{"compound": "ReNbS₃Se", "space_group": "P3m1", "method": "SCAN+rVV10", "remark": "doubtful: the cell isn't fully relaxed", "density of states within about 0.2 eV of the Fermi level [states/eV per atom]": 0.643, "spin polarisation near the Fermi level [%]": 5.40, "largest spin moment on one atom [μB]": 0.219}